Simulation summary

Crystal; Space group; Case; Theory; Remark; Result
polar orthorhombic Hf0.5Zr0.5O2 (space group 29) with cation-site Sr at 3.12% and compensating O vacancies on 1.56% of the O sublattice; -; (111)-oriented film, ε = +2% (biaxial), one Zr16Hf15SrO63 special quasirandom structure, monodomain, x1 along the long cell axis, x3 along P referenced to fluorite; r2SCAN+rVV10; not checked against measurements; "piezoelectric constant e33 -1.37 C/m²; piezoelectric constant e31 -2.11 C/m²; piezoelectric constant e32 -1.85 C/m²; piezoelectric constant e15 -0.40 C/m²; piezoelectric constant e24 0.61 C/m²"
amorphous InGaZnO4 with 6.9 OH per nm²; -; "reaction O-[C3H9Si]* + Ru(EtCp)2 → O-Ru(EtCp)* + [C3H9Si]EtCp (Ru(EtCp)2 = bis(ethylcyclopentadienyl)ruthenium) at a full inhibitor layer of (dimethylamino)trimethylsilane (bound by SiMe3(NMe2) + H* → SiC3H9* + C2H7N; 3.4 per nm²), 1.16 nm² cell, gas at 10 Pa"; transition-state theory on optB88-vdW//r2SCAN+rVV10; "not checked against measurements; crowded by its periodic images; from a constrained structure, not a true saddle; one patch of a glass that a learned potential made; the slab has a lower form; with estimated vibrations"; log10 of the rate constant of the reaction from the adsorbed state in s⁻¹ (250 °C) -46.1
amorphous multicomponent oxide with In, Ga and Zn cations in a mole ratio of 4:1:1; -; "Ga atom (bonded to 4 O; 2.60 Å from the defect) at an O vacancy (charge +2; the missing O was bonded to 3 In and 1 Ga; nearest metals In at 2.2 Å, In at 2.4 Å, Ga at 2.6 Å, In at 2.8 Å and In at 3.8 Å)"; DFT-r2SCAN; "not checked against measurements; a learned potential made the glass; without the cell's charged background, about 0.2 eV higher per unit of positive charge; with the core hole its sign may differ"; "initial-state Ga 1s binding-energy shift (relative to its element's mean in the defect-free film) 0.14 eV; initial-state Ga 1s binding-energy shift (relative to the same atom without the defect) 0.20 eV"
layer of adsorbed SiH on Si-terminated C49 TiSi2(021) (lattice parameters a < c < b); -; surface cell area 1.36 nm²; rev-vdW-DF2; "not checked against measurements; the surface itself rearranges"; mean formation energy per adsorbate (11.1 per nm², against SiH4(g) and H2(g)) -0.35 eV
Σ7 (321)[-111] symmetric tilt grain boundary in CsCl-type RhAl; -; -; DFT-PBEsol; not checked against measurements; work of separation 3.40 J/m²
wurtzite ZnO alloyed with Mg at 66.7% of the cation sites; -; (0001) film, ε_xx = ε_yy = +2%, single SQS cell (Mg32Zn16O48); DFT (LDA); not checked against measurements; longitudinal sound speed along c at open circuit 6.61 km/s
tetragonal Ni3Ta; -; -; DFT-PBEsol; not checked against measurements; "ballistic conductance per area (across the (001) plane) 0.505 ×10¹⁵ S/m²; ballistic conductance per area (across the (100) plane) 0.567 ×10¹⁵ S/m²; ballistic conductance per area (across the (110) plane) 0.617 ×10¹⁵ S/m²; ballistic conductance per area (across the (101) plane) 0.555 ×10¹⁵ S/m²; ballistic conductance per area (across the (111) plane) 0.603 ×10¹⁵ S/m²; ballistic conductance per area (mean over all planes) 0.566 ×10¹⁵ S/m²"
bare, unpassivated (110) RuAl; -; "surface Al atom (bonded to 6 Ru and 4 Al, and to Ga of the adsorbate; 0.1 Å below the adsorbate-free surface's top heavy atom; one of 2 alike) beside reacted GaEt3 (split into C2H5Ga (on Al and Ru) and 2 × C2H5 (on Ru)), adsorbate coverage of 1.00 per nm²"; r2SCAN on r2SCAN+rVV10 geometries; other products may be lower; "Bader charge of Al (ground state) 1.93 e; Bader charge of Al (with the core hole, counting its charge) 0.47 e"
cubic boron arsenide; -; Hf(B), Δμ_i = 0 for all elements, relative to the elemental phases; DFT-HSE06; "a hybrid suits this metal reservoir poorly; not checked against measurements"; "formation energy with Fermi level in mid gap 4.03 eV; most stable charge with Fermi level in mid gap 1 e; formation energy with Fermi level at valence band top (charge +1) 3.11 eV; formation energy with Fermi level at valence band top (charge 0) 4.49 eV; formation energy with Fermi level at valence band top (charge -1) 6.12 eV"
Si0.5Ge0.5(100)-2×1 passivated with one chlorine atom per dimer atom; -; one impact of a neutral 25 eV Ar atom, incident along the normal, on a line that passes 0.53 Å from Cl 2.0 Å above the top and 1.22 Å from Ge at the top, slab at 0 K, depths below the host's highest atom, negative above it; r2SCAN molecular dynamics; one trajectory, not a mean; "gain in potential energy (at 43.2 fs) 3.20 eV; gain in potential energy (at 55.9 fs) 5.04 eV; gain in potential energy (at 87.9 fs) 11.55 eV; gain in potential energy (at 118.9 fs) 13.29 eV; gain in potential energy (at 133.9 fs) 14.84 eV; gain in potential energy (at 163.9 fs) 15.30 eV"
the gas-phase ion-pair formation e⁻ + AlMe(OH) → Al(OH)⁺ + CH3⁻ + e⁻; -; -; CCSD(T)//ωB97X-D3(BJ); not checked against measurements; thermochemical threshold energy at 0 K 10.28 eV
the reaction Rh(C2H4)2(acac)* → Rh(CH3C(O)CHC(CH2)O)(C2H4)2* + H* on Rh(111); -; acac: acetylacetonate; harmonic transition-state theory on rev-vdW-DF2; "this method missed its lab check on barriers; it probably has a faster way to split"; "log10 of the forward rate constant in s⁻¹ (200 °C) 9.5; log10 of the forward rate constant in s⁻¹ (300 °C) 10.1; log10 of the forward rate constant in s⁻¹ (400 °C) 10.5; log10 of the backward rate constant in s⁻¹ (300 °C, per site at unit coverages) 5.2; log10 of the reaction probability per collision from the gas (300 °C) 0.0"
bare WC(0001), ending in W; -; "surface W atom (bonded to 6 C; 2.8 Å below the surface's top heavy atom; one of 12 alike)"; RPBE ΔSCF on r2SCAN+rVV10 geometries; "its lab check passed, but had no case like this; the slab is probably too thin, so it may be 0.4 eV off"; core-level W 4f7/2 binding-energy shift (relative to the substrate's own line) 0.36 eV
amorphous multicomponent oxide with In, Ga and Zn cations in a mole ratio of 1:1:2; -; "O atom (bonded to 1 Ga and 2 Zn; 3.68 Å from the defect) at an O vacancy (charge +2; the missing O was bonded to 2 In and 1 Ga; nearest metals In at 2.2 Å, Ga at 2.5 Å, In at 2.5 Å, Zn at 3.4 Å and In at 3.9 Å)"; DFT-r2SCAN; "not checked against measurements; a learned potential made the glass; includes a lasting rearrangement of the glass; without the cell's charged background, about 0.2 eV higher per unit of positive charge; with the core hole its sign may differ"; "initial-state O 1s binding-energy shift (relative to its element's mean in the defect-free film) -0.11 eV; initial-state O 1s binding-energy shift (relative to the same atom without the defect) 0.18 eV"
2H-molybdenum disulfide; -; H(i), 2H polytype, at the measured lattice, charge -1, atom: S with 3 Mo at 2.39 to 2.41 Å, 4.5 Å from the defect; HSE06 ΔSCF on r2SCAN geometries; such values missed their lab check, which had only other elements; core-level S 2p binding-energy shift (relative to the perfect crystal) -0.52 eV
cyclo[CH2CH2CHCHCH] adsorbed on Mo/Si-terminated tetragonal MoSi2(110); -; -; r2SCAN+rVV10//rev-vdW-DF2; the same calculation in rev-vdW-DF2 missed its lab check; formation energy (against CH4(g) and H2(g)) 4.59 eV
2H-MoSe2; P63/mmc; Ge on Se's site; DD-RSH-CAM; -; "highest stable charge 0.00 e; lowest stable charge -2 e"
α-cristobalite SiO2 (101) with silanol number α_OH = 4.9 nm⁻² (single silanols); -; "surface O atom (bonded to H and Si, and to Hf of the adsorbate; 0.1 Å above the adsorbate-free surface's top heavy atom) beside the adsorbed product of the step O-Hf(C5H5)(NMe2)2* + H → O-Hf(C5H5)(NMe2)* + HNMe2 (earlier: HfCp(NMe2)3 binds at O-H and loses NMe2 as HNMe2), adsorbate coverage of 0.61 per nm²"; r2SCAN ΔSCF on r2SCAN+rVV10 geometries; "its lab check passed, but had no case like this; the product may have lower forms"; initial-state part of the O 1s shift (relative to the substrate's own line) 1.27 eV
Ge substituting for one Pd atom in the first layer of the Pd(111) surface; -; -; r2SCAN+rVV10 on rescaled rev-vdW-DF2 geometries; the same calculation in rev-vdW-DF2 missed its lab check on pure metals; "substitution energy (Ge taken from solid Ge, Pd returned to solid Pd) -2.15 eV; segregation energy (from the like site 4.5 Å deep, negative if this site is favored) -0.38 eV"
the fcc Cu(111) / fcc Ir(111) junction; -; listed from the bottom up, matched at 16:13 surface cells, strained by up to 1.6%, each crystal's close-packed rows turned from the last one's by 14°; RPBE; "the same calculation in r2SCAN missed its lab check; an idealized interface"; work of adhesion (between the lower Cu and the upper Ir) 2.73 J/m²
SiH3(NMe2) adsorbed on 4H-SiC(0001), with one H on each top Si atom; -; coverage 1.02 per nm², intact; HSE06-D3//r2SCAN+rVV10; not checked against measurements; adsorption energy (negative if bound) -0.45 eV
Si (silicon); -; O(i)-O(i) pair, most stable geometry for each charge state; DFT-HSE06; -; "change in formation energy at a hydrostatic volume change of -1.5% (charge 0) 184 meV; change in formation energy at a hydrostatic volume change of +1.5% (charge 0) -183 meV; change in formation energy at -2% biaxial strain in the (001) plane in the most favourable orientation (charge 0) 300 meV; change in formation energy at +2% biaxial strain in the (001) plane in the most favourable orientation (charge 0) -312 meV; change in formation energy at -1% strain under uniaxial stress along [110] in the most favourable orientation (charge 0) -8 meV; change in formation energy at +1% strain under uniaxial stress along [110] in the most favourable orientation (charge 0) -151 meV"
the gas-phase abstraction SiHCl3 + NH2 → SiCl3 + NH3; -; -; PW6B95-D3(BJ)//ωB97X-D3(BJ); -; reaction enthalpy at 298 K -68.3 kJ/mol
monoclinic HfO2; P21/c; interstitial B, with the pure elements as reservoirs; rev-vdW-DF2 with HSE06 band edges; "a lower state may be missing; not checked against measurements"; "formation energy with Fermi level in mid gap 0.80 eV; most stable charge with Fermi level in mid gap 3 e"